{"formula": "trigonal Cs₂NaIrH₆", "sg": "#164", "case": "193Ir Mössbauer parameters", "xc": "r²SCAN", "quadrupole splitting (Ir) [mm/s]": 0.83, "field gradient Vzz (Ir) [×10²¹ V/m²]": 5.37, "field gradient's asymmetry (Ir)": 0.00}
{"formula": "51R-SiC", "case": "conduction electrons", "xc": "r2SCAN+SOC", "highest power factor over relaxation time (with a coefficient of at least 100 microvolt per K, 300 K) [×10¹⁰ W/(m K² s)]": 4.7, "highest power factor over relaxation time (with a coefficient of at least 100 microvolt per K, 600 K) [×10¹⁰ W/(m K² s)]": 9.8}
{"formula": "single-layer BiOCl/NbN(100)", "xc": "r2SCAN+rVV10 with HSE06 band edges", "remark": "this method failed a lab check: a barrier's change between two contacts, against spectra", "electron barrier [eV]": -0.735}
{"formula": "defect chalcopyrite MnGa₂Se₄", "xc": "r2SCAN+SOC", "orbital moments (spins along [0.11 0.34 1], Mn) [μB]": 0.013, "orbital moments (spins along [1 0.23 −0.05], Mn) [μB]": 0.011}